BaCd3O6Sr2 in C2 was studied in MACE-MPA-0 (machine-learned potential), where its Hill shear modulus equals 18.85 GPa, its Hill-averaged Young's modulus equals 51.49 GPa, its Hill-averaged Poisson ratio equals 0.366, its longitudinal wave velocity of the polycrystalline aggregate equals 4.067 km s⁻¹, its transverse elastic wave velocity in the polycrystal equals 1.869 km s⁻¹ and its Debye temperature from elastic constants equals 234.4 K.